HCOOH* → HCOO* + H* on Mo(110) precovered with 10.7 CO/nm² (1.12 nm² cell) was studied in rev-vdW-DF2 (remark: this method missed its lab check on clean surfaces' barriers), where its transition-state energy relative to the adsorbed reactant equals 0.84 eV, its reverse activation energy relative to the separately adsorbed products equals 1.73 eV and its ΔE$_a$,app (covered − clean), with gas-phase reference states equals 1.21 eV.
Within r²SCAN+rVV10//rev-vdW-DF2, the splitting of surface-bound HI into hydrogen and iodine adatoms on the (111) face of rhodium already carrying 3.0 CH$_2$CHCH$_2$ per square nanometer (1.01 nm² cell) (remark: the same calculation in rev-vdW-DF2 missed its lab check on clean surfaces' barriers; an adsorbed state may be short-lived; the saddle is mainly another motion than the bond's breaking; the slab's lower magnetic state isn't used) is found to have a transition-state energy relative to the adsorbed reactant of 0.13 eV.
Within optB88-vdW//rev-vdW-DF2, the reaction (EtCp)* → CH3CH2CCHCHCHCH* on Co/Si-terminated CoSi2(110) (remark: the same calculation in rev-vdW-DF2 missed its lab check) is found to have a transition-state energy relative to the adsorbed reactant of 0.91 eV.
the reaction MoH2(Cp)* → MoH(Cp)* + H* on Mo/Si-terminated tetragonal MoSi2(110) was studied in r²SCAN+rVV10//rev-vdW-DF2 (remark: the same calculation in rev-vdW-DF2 missed its lab check), where its transition-state energy relative to the adsorbed reactant equals 0.36 eV.
Within RPBE//rev-vdW-DF2, the reaction Ir(C2H4)2(Cp)* → Ir(C2H4)(Cp)* + C2H4* on Ir(211) precovered with 1.6 (Cp) per nm² (1.82 nm² cell) (remark: an adsorbate's ring lies on the surface, and has nearly left its metal; the reactant is unbound in this method, so this means little) is found to have a transition-state energy relative to the adsorbed reactant of 0.56 eV.
Within optB88-vdW//rev-vdW-DF2, the elementary step Al(CH$_3$)$_3$* → Al(CH$_3$)$_2$* + CH$_3$* on NiAl(110) (Al/Ni termination) precovered with 3.2 PF$_3$ per nm² (0.94 nm² cell) (remark: the same calculation in rev-vdW-DF2 missed its lab check on clean surfaces' barriers; it may split as it lands) is found to have a transition-state energy relative to the adsorbed reactant of 0.15 eV.
Within r²SCAN+rVV10//rev-vdW-DF2, the reaction N2H4* → 2 NH2* on Ru(0001) precovered with 1.3 cod per nm² (1.59 nm² cell, cod: 1,5-cyclooctadiene) (remark: the same calculation in rev-vdW-DF2 missed its lab check on clean surfaces' barriers) is found to have a transition-state energy relative to the adsorbed reactant of 0.35 eV and a reverse activation energy relative to the separately adsorbed products of 2.26 eV.
the reaction Al(N(CH3)2)Cl* → AlCl* + N(CH3)2* on Al/Ru-terminated RuAl(110) was studied in rev-vdW-DF2 (remark: this method missed its lab check), where its transition-state energy relative to the adsorbed reactant equals 0.48 eV.